DFT results

With HSE06, we obtain for the Pt8Ni (0 0 1) surface in I4/mmm, no. 139 (3.9 Å slab) a calculated band gap of 0.0 eV.

Calculations on Tl3Ga3Se4Te2 in Cm, no. 8 with HSE06+D3(BJ) yield a calculated band gap of 0.3 eV.

Calculations on the WSi (0 0 1) surface in P4/nmm, no. 129 (11.2 Å slab) with HISS yield a calculated band gap of 0.0 eV.

Calculations on GaGeS3 in P-31m with rev-vdW-DF2 yield a calculated band gap of 0.9 eV.

Calculations on the Sc6CN2 (1 0 0) surface in C2/m, no. 12 (20.6 Å slab) with PBEsol yield a calculated band gap of 0.0 eV.

With HSE06, we obtain for the (110) surface of Co4ZnGa3 in P4/mmm (6.0 Å film) a calculated band gap of 0.0 eV.

Calculations on the HgAsP (11-20) surface in P3m1, no. 156 (5.2 Å slab) with HISS yield a calculated band gap of 1.3 eV.

Calculations on the (110) surface of Ti6C5 in C2/m (8.7 Å film) with HSE06 yield a calculated band gap of 0.0 eV.